Relaxed structures from a DFT study of In on Al's site near the interface of amorphous Al2O3 on amorphous In3GaZn2O8

They can include metastable forms and reference structures, such as a clean host or a free molecule. Learned potentials proposed many of the starting structures, and made any amorphous part.

A periodic cell (Al51Ga10In31O158Zn20, charge -1, net moment 1 μB), relaxed in r2SCAN:
270
Lattice="11 0 0 0 11 0 0 0 26.1985" pbc="T T T"
O 0.275 10.064 0.23
O 7.507 9.48 0.27
In 8.176 3.553 0.423
O 5.412 7.144 0.46
In 2.502 3.745 0.675
Zn 3.579 0.337 0.778
Zn 6.905 0.263 0.804
O 9.139 5.227 1.008
Ga 5.663 5.293 1.022
O 5.946 3.25 1.142
In 9.361 9.106 1.116
In 3.379 7.45 1.188
O 1.226 7.746 1.213
O 3.795 5.229 1.44
In 0.029 6.018 1.454
O 9.136 2.263 1.706
Zn 0.005 2.396 1.665
O 3.233 9.678 1.76
O 3.255 2.035 1.913
Zn 1.296 9.737 1.989
O 0.977 3.981 2.279
O 5.817 0.142 2.409
O 9.41 7.495 2.441
O 0.83 0.781 2.591
O 8.831 10.541 2.583
O 6.464 5.706 2.711
Zn 8.401 5.745 2.741
In 5.307 2.144 2.787
O 3.919 7.272 3.205
Zn 4.131 5.208 3.446
Ga 2.314 1.54 3.487
Zn 8.844 2.751 3.54
Ga 10.284 0.08 3.574
O 0.547 6.511 3.642
In 4.25 9.473 3.599
O 0.215 9.438 3.662
O 7.135 1.986 3.933
O 9.406 4.533 4.017
In 7.241 10.725 4.147
O 4.701 3.537 4.201
Ga 10.177 7.736 4.15
O 6.14 8.944 4.18
O 3.534 0.386 4.287
In 0.624 4.435 4.338
Zn 2.286 7.127 4.346
O 10.03 1.544 4.608
In 6.401 6.918 4.593
O 2.639 5.292 4.829
O 1.757 2.589 4.895
O 8.523 7.153 5.041
O 2.933 8.729 5.247
Zn 1.166 9.5 5.4
O 8.863 10.19 5.548
In 6.3 2.889 5.635
O 6.83 5.011 5.671
O 10.844 8.102 5.927
O 6.333 0.498 5.985
Zn 4.295 0.513 6.063
In 8.939 5.014 6.079
In 3.131 3.914 6.214
O 0.09 4.848 6.327
O 5.151 6.956 6.29
In 9.152 1.069 6.478
Zn 1.179 1.597 6.535
O 4.499 2.388 6.613
O 8.125 2.974 6.748
In 8.877 8.439 6.87
O 1.195 10.668 6.884
Zn 0.376 6.571 7.101
In 3.878 8.269 7.159
Zn 5.863 5.498 7.327
O 10.616 1.977 7.538
O 4.29 10.317 7.63
O 2.114 2.857 7.745
O 9.357 6.447 7.673
O 1.784 7.764 7.897
O 7.166 8.761 8.018
In 6.423 10.773 8.011
O 4.17 4.731 8.078
Ga 0.935 9.479 8.235
O 8.355 0.564 8.381
In 3.994 2.559 8.704
O 10.175 9.17 8.805
O 5.948 1.727 8.901
In 7.787 2.785 8.857
O 6.834 4.83 8.917
In 0.38 3.046 9.101
Zn 8.636 5.612 9.265
O 4.378 8.051 9.276
O 9.452 3.868 9.72
Zn 2.294 7.507 9.839
O 1.804 9.668 9.865
In 3.94 10.131 9.879
O 3.236 1.102 10.003
In 6.574 8.193 9.962
In 4.839 5.209 10.053
In 9.269 0.068 10.168
O 6.063 10.248 10.227
Ga 10.174 8.052 10.348
O 10.828 1.382 10.415
O 1.839 3.738 10.404
O 8.518 7.206 10.432
O 0.545 6.904 10.639
Zn 1.468 0.457 10.665
O 4.646 3.252 10.718
Zn 5.97 1.633 10.906
O 7.962 1.677 10.881
O 3.219 6.306 11.069
O 6.041 6.474 11.181
O 9.883 9.514 11.531
Ga 3.015 2.738 11.559
In 9.283 2.933 11.847
In 1.448 5.304 11.857
O 3.75 9.522 12.005
Zn 7.899 6.364 12.149
O 2.118 1.278 12.322
In 4.513 7.469 12.3
O 10.855 4.025 12.465
O 8.014 4.521 12.642
O 6.288 8.582 12.64
O 5.293 1.234 12.666
Zn 5.543 10.351 12.717
O 2.92 4.071 12.844
O 10.042 1.403 13.31
Ga 9.951 8.94 13.293
O 8.729 7.538 13.514
Ga 0.861 1.423 13.609
In 2.478 9.461 13.633
O 0.651 8.361 13.732
O 3.424 7.522 14.005
O 0.956 5.649 14.06
Ga 5.899 2.016 14.182
O 5.676 3.87 14.238
Al 0.012 4.203 14.191
Al 7.491 4.176 14.278
Zn 3.845 4.47 14.373
O 7.709 2.39 14.455
In 7.167 8.547 14.546
O 6.35 10.479 14.634
O 1.325 10.926 14.572
O 1.004 2.862 14.732
O 9.414 9.909 14.801
Al 0.785 7.091 14.961
In 9.171 1.07 15.21
O 9.543 4.421 15.179
O 7.319 5.657 15.355
O 3.098 9.384 15.708
Al 3.668 7.642 15.846
O 5.268 1.579 15.92
O 4.08 5.776 15.9
O 10.236 7.257 15.863
O 5.647 7.687 15.91
Al 8.999 5.976 15.953
O 1.956 6.908 16.236
Al 6.153 0.068 16.263
O 3.054 3.54 16.267
Al 9.78 8.964 16.296
Al 1.855 10.52 16.258
Al 5.799 5.865 16.383
Al 1.295 2.631 16.496
O 8.093 8.468 16.599
O 10.469 2.027 16.671
Al 2.405 5.204 16.681
O 7.843 0.362 16.763
O 2.154 1.139 16.832
Al 4.578 2.885 16.939
O 0.301 9.73 16.911
O 0.696 4.327 16.985
Al 9.836 3.618 17.226
O 5.772 4.196 17.22
Al 6.535 8.322 17.445
O 5.49 9.863 17.357
O 8.938 5.201 17.547
O 8.103 2.878 17.635
O 6.666 6.442 17.929
O 3.884 7.76 17.894
Al 7.341 4.423 18.046
O 2.588 10.266 18.203
Al 7.92 1.261 18.282
O 4.229 2.068 18.438
O 2.561 5.301 18.435
Al 4.099 9.428 18.357
Al 0.832 9.63 18.645
Al 2.587 1.155 18.671
O 1.453 2.57 18.729
Al 1.104 4.368 19.043
Al 2.7 6.965 18.951
O 6.474 0.694 19.137
O 10.246 3.512 19.077
O 1.313 8.015 19.131
O 6.834 8.632 19.21
O 10.125 9.109 19.233
O 9.321 0.919 19.301
Al 10.884 1.865 19.441
O 0.067 5.778 19.429
O 0.747 0.213 19.513
Al 7.244 6.942 19.583
O 7.653 4.518 19.795
Al 9.464 5.02 19.863
Al 10.652 7.459 19.869
Al 5.074 1.596 19.957
O 8.916 6.794 19.966
O 4.537 9.544 20.095
Al 9.466 10.397 20.212
Al 6.343 10.057 20.305
O 3.318 0.975 20.387
O 3.258 6.722 20.595
O 6.064 6.213 20.673
O 1.73 4.255 20.88
O 5.873 2.891 20.981
O 7.962 10.339 21.04
O 0.364 1.899 21.218
Al 6.433 4.564 21.159
Al 0.902 0.202 21.393
O 5.556 0.459 21.384
Al 3.752 10.553 21.426
O 2.038 9.868 21.492
O 9.808 4.668 21.584
O 0.061 7.492 21.602
Al 2.768 5.438 21.669
In 4.865 7.492 21.685
O 10.375 10.403 21.712
O 6.245 8.933 21.989
Al 1.258 3.073 22.093
Al 6.468 1.743 22.323
O 4.156 4.631 22.346
Al 1.596 8.182 22.415
Al 0.002 5.806 22.482
O 8.132 2.36 22.71
Al 7.613 9.724 22.654
O 7.192 4.889 22.791
O 1.731 6.296 22.813
O 3.366 8.39 22.808
O 2.638 2.377 23.026
Al 8.847 4.16 23.003
O 0.505 4.017 23.337
O 3.95 10.959 23.256
O 0.925 0.392 23.43
Al 10.444 10.071 23.434
Al 4.014 3.379 23.526
O 8.958 8.972 23.502
O 7.008 0.17 23.587
O 5.5 2.407 23.689
O 9.698 5.921 23.718
O 5.074 6.688 23.785
Al 2.567 0.806 23.864
O 0.663 8.811 23.896
Al 6.505 5.797 24.172
Al 8.488 1.559 24.283
Al 4.035 7.993 24.349
Al 5.362 10.87 24.335
Al 9.18 7.425 24.416
O 9.776 0.374 24.589
O 9.288 3.392 24.651
O 7.487 7.141 24.845
O 5.293 9.182 24.873
Al 0.031 3.824 24.998
O 3.908 3.392 25.313
Al 0.472 0.599 25.405
O 2.708 7.982 25.449
O 2.293 0.541 25.545
O 6.435 4.634 25.498
Al 5.608 2.633 25.582
O 7.388 1.831 25.662
Al 0.917 8.398 25.666
O 5.125 0.808 25.829
O 10.178 7.754 25.82
Al 6.478 8.246 25.819
O 0.446 2.321 25.897
O 0.943 4.963 25.983

A periodic cell (Al51Ga10In31O158Zn20), relaxed in r2SCAN:
270
Lattice="11 0 0 0 11 0 0 0 26.1985" pbc="T T T"
O 0.254 10.058 0.238
O 7.477 9.394 0.314
In 8.165 3.518 0.47
O 5.427 7.098 0.486
In 2.513 3.718 0.647
Zn 6.782 0.163 0.719
Zn 3.576 0.321 0.732
O 9.173 5.184 1.042
Ga 5.665 5.279 1.043
In 3.396 7.446 1.102
In 9.316 9.077 1.145
O 5.924 3.239 1.157
O 1.197 7.792 1.27
O 3.789 5.195 1.435
In 0.052 6.011 1.481
O 9.15 2.241 1.746
Zn 0.011 2.407 1.704
O 3.234 9.654 1.69
O 3.253 2.016 1.893
Zn 1.292 9.726 1.993
O 1.004 3.978 2.301
O 5.791 0.1 2.406
O 9.415 7.466 2.467
O 0.837 0.767 2.6
O 8.839 10.504 2.631
O 6.471 5.677 2.747
In 5.304 2.111 2.779
Zn 8.411 5.721 2.751
O 3.903 7.271 3.147
Zn 4.11 5.183 3.424
Ga 2.325 1.532 3.477
In 4.269 9.458 3.53
Ga 10.301 0.07 3.579
Zn 8.846 2.73 3.569
O 0.55 6.497 3.667
O 0.227 9.431 3.687
O 7.13 1.957 3.927
O 9.415 4.51 4.043
In 7.247 10.698 4.145
O 4.694 3.511 4.198
Ga 10.183 7.731 4.165
O 6.132 8.926 4.197
O 3.539 0.362 4.264
Zn 2.301 7.123 4.303
In 0.634 4.426 4.353
O 10.04 1.521 4.629
In 6.411 6.9 4.593
O 2.655 5.291 4.838
O 1.768 2.573 4.893
O 8.526 7.139 5.06
O 2.957 8.715 5.224
Zn 1.192 9.478 5.404
In 6.305 2.868 5.626
O 8.849 10.17 5.581
O 6.838 4.987 5.677
O 10.847 8.096 5.942
Zn 4.303 0.488 6.039
O 6.338 0.484 5.979
In 8.946 5.001 6.09
In 3.151 3.887 6.194
O 0.1 4.835 6.342
O 5.161 6.932 6.287
In 9.161 1.046 6.491
Zn 1.18 1.589 6.533
O 4.509 2.362 6.61
O 8.127 2.95 6.749
In 8.884 8.423 6.88
O 1.21 10.66 6.878
Zn 0.388 6.562 7.097
In 3.891 8.261 7.133
Zn 5.87 5.474 7.325
O 10.622 1.969 7.543
O 4.3 10.302 7.611
O 2.124 2.848 7.735
O 9.364 6.431 7.682
O 1.798 7.761 7.881
O 7.165 8.743 8.01
In 6.431 10.76 7.999
O 4.181 4.713 8.076
Ga 0.945 9.473 8.229
O 8.361 0.543 8.389
In 4.001 2.547 8.7
O 10.186 9.165 8.798
O 5.958 1.716 8.896
In 7.793 2.775 8.856
O 6.843 4.819 8.918
In 0.394 3.037 9.102
Zn 8.644 5.601 9.277
O 4.383 8.042 9.251
O 9.458 3.855 9.71
Zn 2.301 7.509 9.825
In 6.574 8.183 9.947
O 1.816 9.655 9.857
In 3.954 10.113 9.867
O 3.26 1.079 9.988
In 4.839 5.199 10.052
In 9.294 0.076 10.168
O 6.075 10.233 10.204
Ga 10.176 8.054 10.344
O 10.865 1.364 10.399
O 1.857 3.743 10.393
O 8.518 7.212 10.42
O 0.546 6.902 10.613
Zn 1.504 0.451 10.665
O 4.652 3.242 10.712
Zn 5.976 1.604 10.893
O 7.975 1.67 10.872
O 3.224 6.313 11.058
O 6.034 6.484 11.155
O 9.879 9.52 11.517
Ga 3.026 2.759 11.568
In 1.453 5.314 11.843
In 9.263 2.946 11.853
O 3.761 9.529 12.001
Zn 7.898 6.394 12.149
O 2.137 1.295 12.319
In 4.514 7.472 12.3
O 10.862 4.024 12.427
O 7.992 4.54 12.598
O 6.291 8.566 12.646
O 5.323 1.229 12.658
O 2.936 4.098 12.841
Zn 5.552 10.343 12.753
O 10.05 1.4 13.283
Ga 9.96 8.965 13.292
O 8.74 7.564 13.501
Ga 0.866 1.437 13.597
In 2.493 9.481 13.638
O 0.666 8.381 13.706
O 0.951 5.668 14.025
O 3.436 7.541 14.011
Ga 5.923 2.055 14.155
O 5.702 3.903 14.235
Al 10.995 4.228 14.153
Al 7.54 4.22 14.27
O 7.734 2.418 14.418
Zn 3.87 4.513 14.365
In 7.166 8.522 14.565
O 6.364 10.457 14.637
O 1.332 10.946 14.571
O 0.975 2.886 14.717
O 9.444 9.93 14.805
Al 0.798 7.106 14.937
O 9.49 4.477 15.063
In 9.175 1.085 15.189
O 7.315 5.728 15.321
O 3.103 9.407 15.713
O 10.251 7.275 15.837
O 5.284 1.592 15.879
O 4.092 5.803 15.909
Al 9.006 6 15.92
Al 3.678 7.665 15.86
O 5.655 7.714 15.94
O 3.055 3.567 16.247
O 1.958 6.92 16.224
Al 6.16 0.074 16.254
Al 9.801 8.974 16.295
Al 1.861 10.544 16.264
Al 5.817 5.9 16.386
Al 1.278 2.659 16.474
O 8.116 8.486 16.613
O 7.849 0.405 16.741
O 10.445 2.062 16.672
Al 2.416 5.225 16.682
O 2.153 1.176 16.814
Al 4.611 2.923 16.879
O 0.318 9.738 16.934
O 0.683 4.341 16.994
O 5.8 4.227 17.189
Al 9.811 3.618 17.3
O 5.515 9.872 17.373
O 8.934 5.209 17.5
Al 6.572 8.326 17.492
O 8.088 2.906 17.732
O 3.878 7.787 17.896
O 6.677 6.459 17.959
Al 7.335 4.483 18.075
O 2.606 10.316 18.205
Al 7.936 1.256 18.284
O 4.292 2.106 18.38
O 2.552 5.313 18.443
Al 4.112 9.454 18.364
Al 2.647 1.22 18.629
O 1.45 2.578 18.731
Al 0.859 9.643 18.667
Al 1.073 4.38 19.015
Al 2.737 6.973 18.973
O 6.505 0.648 19.12
O 10.239 3.528 19.116
O 1.382 8.054 19.223
O 9.337 0.892 19.297
O 6.879 8.616 19.252
O 10.18 9.076 19.285
Al 10.886 1.861 19.439
O 0.052 5.795 19.4
O 0.738 0.208 19.556
Al 7.281 6.892 19.672
O 7.617 4.721 19.818
Al 5.16 1.635 19.898
Al 9.466 5.062 19.947
Al 10.728 7.445 19.947
O 8.975 6.854 20.116
O 4.541 9.577 20.107
Al 9.493 10.374 20.228
O 3.383 1.083 20.33
Al 6.384 10.055 20.308
O 3.333 6.669 20.587
O 6.058 6.318 20.81
O 6.06 2.863 20.887
O 1.677 4.258 20.889
O 8.001 10.355 21.087
O 0.314 1.917 21.22
Al 6.262 4.609 21.248
Al 0.883 0.257 21.419
O 5.585 0.494 21.361
Al 3.84 10.722 21.384
Al 2.93 5.287 21.53
O 2.128 10.018 21.51
O 9.861 4.668 21.629
O 0.394 7.308 21.685
O 10.453 10.278 21.725
In 4.814 7.628 21.757
O 4.388 4.443 22.05
O 6.225 9.006 21.988
Al 1.223 3.062 22.112
Al 6.545 1.751 22.291
Al 1.538 8.539 22.36
Al 0.155 5.672 22.595
O 8.204 2.356 22.714
Al 7.587 9.745 22.701
O 7.198 4.866 22.819
O 3.161 8.178 22.868
O 2.657 2.413 22.985
Al 8.852 4.131 23.009
O 2.107 5.777 23.058
O 3.946 0.001 23.211
O 0.906 0.462 23.404
Al 4.078 3.372 23.439
O 0.422 3.914 23.384
O 8.938 8.972 23.523
Al 10.384 10.104 23.479
O 7.025 0.232 23.574
O 5.562 2.445 23.647
Al 2.564 0.833 23.844
O 9.809 5.938 23.759
O 4.869 6.38 23.793
O 0.645 8.892 23.917
Al 3.195 6.86 24.01
Al 6.442 5.736 24.182
Al 8.454 1.556 24.306
Al 5.343 10.836 24.309
Al 9.131 7.397 24.415
O 9.765 0.391 24.612
O 9.241 3.402 24.708
O 7.415 7.109 24.76
O 5.376 9.224 24.819
Al 10.976 3.802 25.061
O 3.919 3.44 25.234
Al 0.465 0.598 25.431
O 2.466 7.545 25.407
O 2.277 0.544 25.52
O 6.45 4.594 25.528
Al 5.62 2.658 25.558
O 7.371 1.809 25.695
Al 6.389 8.232 25.748
Al 0.839 8.363 25.695
O 5.09 0.847 25.784
O 10.123 7.746 25.828
O 0.435 2.31 25.943
O 0.938 4.939 25.998

A periodic cell (Al51Ga10In31O158Zn20), relaxed in r2SCAN:
270
Lattice="11 0 0 0 11 0 0 0 26.1985" pbc="T T T"
O 0.273 10.055 0.246
O 7.504 9.47 0.288
In 8.192 3.54 0.419
O 5.424 7.135 0.48
In 2.507 3.742 0.677
Zn 6.885 0.247 0.801
Zn 3.579 0.331 0.778
O 9.141 5.213 1.032
Ga 5.672 5.285 1.029
In 9.362 9.103 1.115
O 5.956 3.25 1.154
In 3.392 7.442 1.192
O 1.239 7.74 1.225
In 0.026 6.024 1.447
O 3.803 5.221 1.451
O 9.148 2.254 1.716
Zn 0.014 2.401 1.662
O 3.239 9.675 1.771
O 3.268 2.031 1.923
Zn 1.303 9.728 1.989
O 0.989 3.977 2.29
O 5.82 0.131 2.431
O 9.414 7.492 2.447
O 0.84 0.784 2.593
O 8.835 10.528 2.597
O 6.466 5.704 2.732
In 5.317 2.141 2.788
Zn 8.404 5.741 2.753
O 3.932 7.268 3.212
Zn 4.132 5.197 3.447
Ga 2.322 1.542 3.489
Zn 8.852 2.746 3.542
Ga 10.298 0.086 3.556
In 4.26 9.475 3.598
O 0.551 6.512 3.651
O 0.222 9.44 3.666
O 7.143 1.983 3.937
O 9.412 4.525 4.029
O 4.704 3.528 4.209
Ga 10.179 7.738 4.151
O 6.138 8.945 4.211
In 7.25 10.72 4.153
O 3.526 0.378 4.299
In 0.63 4.438 4.339
Zn 2.292 7.124 4.337
O 10.031 1.53 4.613
In 6.401 6.915 4.594
O 2.647 5.291 4.838
O 1.76 2.588 4.897
O 8.522 7.149 5.042
O 2.935 8.724 5.246
Zn 1.169 9.498 5.398
In 6.305 2.885 5.636
O 8.849 10.181 5.571
O 6.836 5.007 5.676
O 10.839 8.106 5.929
O 6.336 0.502 5.986
Zn 4.3 0.514 6.063
In 8.944 5.007 6.082
In 3.134 3.904 6.213
O 0.098 4.851 6.327
O 5.149 6.943 6.288
In 9.161 1.062 6.482
Zn 1.176 1.599 6.534
O 4.506 2.387 6.617
O 8.126 2.966 6.749
In 8.876 8.431 6.873
O 1.187 10.671 6.879
Zn 0.379 6.574 7.093
In 3.884 8.266 7.148
Zn 5.863 5.487 7.326
O 10.614 1.998 7.529
O 4.296 10.309 7.616
O 2.12 2.849 7.742
O 9.358 6.439 7.672
O 1.789 7.766 7.881
O 7.164 8.749 8.015
In 6.43 10.766 8.003
O 4.17 4.73 8.079
Ga 0.938 9.478 8.228
O 8.362 0.55 8.379
In 3.998 2.556 8.707
O 10.178 9.165 8.792
O 5.955 1.723 8.896
In 7.79 2.779 8.857
O 6.835 4.824 8.914
In 0.387 3.04 9.108
Zn 8.638 5.603 9.267
O 4.381 8.049 9.258
O 9.451 3.859 9.708
Zn 2.292 7.514 9.828
O 1.811 9.658 9.853
In 3.951 10.118 9.873
O 3.256 1.081 9.986
In 6.574 8.193 9.962
In 4.833 5.203 10.055
In 9.285 0.073 10.162
O 6.073 10.244 10.199
Ga 10.168 8.052 10.338
O 10.857 1.359 10.387
O 1.858 3.744 10.389
O 8.512 7.209 10.415
O 0.538 6.901 10.607
Zn 1.498 0.453 10.661
O 4.649 3.246 10.712
Zn 5.972 1.608 10.899
O 7.969 1.665 10.866
O 3.218 6.316 11.053
O 6.032 6.482 11.159
O 9.869 9.518 11.509
Ga 3.022 2.759 11.571
In 1.448 5.314 11.842
In 9.259 2.933 11.855
O 3.749 9.526 11.999
Zn 7.898 6.373 12.14
O 2.127 1.295 12.312
In 4.51 7.47 12.298
O 10.864 4.007 12.415
O 7.985 4.523 12.59
O 6.283 8.583 12.624
O 5.302 1.237 12.66
O 2.935 4.102 12.837
Zn 5.527 10.352 12.756
O 10.039 1.392 13.284
Ga 9.945 8.959 13.284
O 8.725 7.556 13.485
Ga 0.856 1.428 13.591
In 2.478 9.466 13.635
O 0.648 8.374 13.704
O 0.927 5.668 14.007
O 3.422 7.525 13.999
Al 10.994 4.215 14.143
Ga 5.902 2.051 14.167
O 5.697 3.898 14.225
Al 7.536 4.201 14.263
O 7.718 2.399 14.415
Zn 3.862 4.491 14.372
In 7.157 8.527 14.545
O 6.34 10.457 14.633
O 1.329 10.94 14.563
O 0.989 2.881 14.7
O 9.416 9.92 14.792
Al 0.776 7.097 14.934
O 9.484 4.463 15.043
In 9.16 1.075 15.195
O 7.309 5.698 15.326
O 3.084 9.385 15.705
O 10.227 7.265 15.836
O 5.267 1.588 15.896
O 4.078 5.782 15.905
Al 8.999 5.974 15.918
Al 3.659 7.643 15.851
O 5.637 7.697 15.914
O 1.943 6.897 16.209
Al 6.142 0.071 16.253
O 3.047 3.545 16.252
Al 9.776 8.969 16.289
Al 1.848 10.529 16.258
Al 5.803 5.872 16.375
Al 1.282 2.64 16.459
O 10.457 2.039 16.64
O 8.087 8.484 16.592
Al 2.395 5.204 16.68
O 7.831 0.373 16.751
O 2.138 1.154 16.827
Al 4.578 2.892 16.924
O 0.296 9.734 16.908
O 0.677 4.318 16.976
O 5.781 4.197 17.2
Al 9.838 3.591 17.287
Al 6.533 8.331 17.444
O 5.482 9.87 17.357
O 8.942 5.177 17.497
O 8.104 2.87 17.658
O 6.676 6.441 17.923
O 3.868 7.765 17.89
Al 7.344 4.425 18.038
O 2.582 10.278 18.197
Al 7.917 1.248 18.285
O 4.235 2.074 18.425
O 2.551 5.3 18.433
Al 4.092 9.433 18.36
Al 0.827 9.628 18.645
Al 2.593 1.168 18.663
O 1.447 2.565 18.753
Al 2.7 6.963 18.959
O 6.472 0.685 19.142
O 10.244 3.503 19.106
Al 1.112 4.362 19.066
O 1.315 8.015 19.135
O 6.831 8.63 19.211
O 10.123 9.101 19.233
O 9.322 0.912 19.302
O 0.065 5.768 19.438
O 0.736 0.199 19.533
Al 10.887 1.855 19.471
Al 7.247 6.939 19.579
O 7.66 4.526 19.789
Al 9.467 5.018 19.894
Al 10.655 7.455 19.874
Al 5.077 1.599 19.951
O 8.919 6.789 19.968
O 4.535 9.543 20.098
Al 9.471 10.389 20.216
Al 6.343 10.057 20.307
O 3.329 0.978 20.376
O 3.26 6.711 20.601
O 6.069 6.214 20.676
O 1.735 4.251 20.892
O 5.878 2.895 20.979
O 7.965 10.33 21.042
O 0.365 1.889 21.243
Al 6.444 4.567 21.157
Al 0.896 0.19 21.405
O 5.558 0.463 21.39
Al 3.758 10.562 21.426
O 2.046 9.874 21.511
O 9.811 4.66 21.605
O 0.065 7.484 21.608
Al 2.771 5.435 21.685
In 4.867 7.494 21.685
O 10.371 10.39 21.726
O 6.239 8.938 22.001
Al 1.268 3.065 22.106
Al 6.466 1.75 22.321
O 4.153 4.624 22.367
Al 1.598 8.175 22.424
Al 0.008 5.8 22.498
O 8.131 2.353 22.721
Al 7.618 9.715 22.656
O 7.196 4.883 22.796
O 1.733 6.293 22.827
O 3.365 8.378 22.814
O 2.641 2.359 23.038
Al 8.847 4.146 23.018
O 0.52 4.013 23.348
O 3.956 10.95 23.264
Al 10.442 10.059 23.447
O 0.918 0.38 23.455
Al 4.013 3.366 23.536
O 8.957 8.96 23.515
O 7.021 0.162 23.602
O 5.503 2.398 23.699
O 9.707 5.91 23.738
O 5.083 6.687 23.796
Al 2.567 0.786 23.871
O 0.662 8.8 23.909
Al 6.509 5.79 24.177
Al 8.471 1.526 24.285
Al 5.369 10.863 24.339
Al 9.186 7.414 24.427
Al 4.039 7.99 24.351
O 9.771 0.359 24.609
O 9.295 3.383 24.664
O 7.495 7.128 24.861
O 5.295 9.177 24.888
Al 0.037 3.818 25.003
O 3.912 3.381 25.327
Al 0.472 0.591 25.408
O 6.441 4.625 25.507
O 2.716 7.978 25.46
O 2.294 0.523 25.555
Al 5.616 2.631 25.588
O 7.388 1.823 25.675
Al 0.925 8.389 25.673
O 5.132 0.799 25.842
O 10.186 7.739 25.837
Al 6.481 8.235 25.823
O 0.461 2.317 25.904
O 0.944 4.957 25.995
